Calculated properties

rev-vdW-DF2 predicts that Pb substituting for Bi in GeBiSbSe4 (R3m) (1 in 4) has a lattice parameter a of 4.049 Å, a unit cell dimension c of 38.99 Å, an avg. dopant–NN distance (6 neighbors) of 3.007 Å and a relative change in volume per atom of -0.824 %.

r²SCAN gives In substituting for Ge in GeCS4 (I-4) (1 in 5) a lattice parameter a of 5.376 Å, a unit cell dimension c of 8.350 Å, an avg. dopant–NN distance (4 neighbors) of 2.483 Å and a relative change in volume per atom of 1.754 %.

rVV10 gives ordered Ge₀.₅Si₀.₅CrTe₃ (R3) a lattice parameter a of 6.939 Å, a unit cell dimension c of 20.66 Å, a ρ_calc of 5.611 g cm⁻³, an avg. NN distance rNN of 2.597 Å and an average interlayer spacing of 6.887 Å.

PBEsol gives Br substituting for S in CdZnSSe (P3m1) (1 in 9) a lattice parameter a of 4.067 Å, a unit cell dimension c of 6.738 Å, an avg. dopant–NN distance (4 neighbors) of 2.769 Å and a relative change in volume per atom of 2.327 %.